Simulation summary

Compound, Space group, Method, E_f [eV atom⁻¹]
monoclinic Ba1 Nb4 O12 Sr1, "P2/m, no. 10", r2SCAN, -3.2